Computed values

| compound | space group | case | theory | remark | result |
|---|---|---|---|---|---|
| C | Fd-3m | vacancy of C, charge +1, spin 1/2, about C2v symmetry, nucleus: C with 4 C at 1.48 to 1.55 Å, 1.48 Å from the atom with the most spin, mean of 2 alike | hybrid DFT (HSE06) | - | isotropic ¹³C hyperfine coupling constant -12.7 MHz; ¹³C anisotropic hyperfine parameter b (A∥ = a + 2b) 2.09 MHz; Voronoi atomic spin population ρ 0.004 electrons; net s-electron spin within the atom's projector augmented-wave sphere -0.002 electrons; p-orbital spin population in the atom's PAW sphere -0.007 electrons |
| 4H-SiC | - | O_i–v_Si, 4H polytype, charge +1, spin 1/2, on the hexagonal site of Si, about Cs symmetry, nucleus: C with 4 Si at 1.88 to 1.89 Å, 2.88 Å from the atom with the most spin, mean of 2 alike | DD-PBE0 on HSE06 geometries | a lower, rearranged state exists | isotropic ¹³C hyperfine coupling constant 18.6 MHz; ¹³C anisotropic hyperfine parameter b (A∥ = a + 2b) 4.27 MHz; Voronoi atomic spin population ρ 0.040 electrons |